BaNi3 (space group R-3m, no. 166) by HSE06 → E_form 0.10 eV per atom
Zr2CSb (space group R-3m, no. 166) by MS1 → E_form -0.80 eV per atom
Y2Tl2SSe3 (space group P3m1, no. 156) by r2SCAN → E_form -1.65 eV per atom
NaIn2GaI4 (space group P2/m, no. 10) by LDA → E_form -0.83 eV per atom
CaLa2Cu (space group P4mm, no. 99) by PBEsol → E_form 0.00 eV per atom
TiVWSi6 (space group Fmm2, no. 42) by r2SCAN → E_form -0.36 eV per atom
ZrWFe2 (space group P4/mmm, no. 123) by r2SCAN → E_form 0.14 eV per atom
Ba2LaTaO6 (space group P21/c) by r²SCAN+D3(BJ)-ATM (remark: doubtful: it includes the strain energy of another functional's geometry) → E_form -3.41 eV per atom
Co2PdNi2 (space group C2/m, no. 12) by r2SCAN → E_form 0.03 eV per atom
Pd2RhAl3 (space group P-3m1) by PET-OMAD-S (machine-learned potential) → E_form -0.93 eV per atom
RbCuC2 (space group P42/mmc) by PBEsol → E_form 0.37 eV per atom
Sc2RuAl (space group Fm-3m) by MS2 → E_form -0.52 eV per atom
KInS2 (space group R3m) by LDA → E_form -1.04 eV per atom
PbGe2Si5 (space group R3m) by optPBE-vdW → E_form 0.19 eV per atom
HfRhPdZn (space group I-4m2, no. 119) by HSE06 → E_form -0.92 eV per atom
Ta2MoN3 (space group P-62c, no. 190) by HSE06 → E_form -0.88 eV per atom